With WC, we obtain for a 2D sheet of tungsten disulphide a conduction band minimum below the vacuum level of 3.8 eV.